Compound	Method	Remark	Adsorption energy ΔE_ads (exothermic negative) [eV]	Energy of formation from HF(g), SiH4(g) and H2(g) [eV]
SiH3F adsorbed at the (011) face of IrSi with Si termination (axis convention b < a < c)	rev-vdW-DF2	this method missed its lab check; some starts fell apart, so it may be short-lived	-0.29	-1.39